First-principles data

At the TPSS level, InN7Sc5Y (Cm) (remark: doubtful: it includes the strain energy of another functional's geometry) shows an E_mix (ref. Y2Sc5N7 and In2Sc5N7, both C2/m) of 2.258 meV atom⁻¹.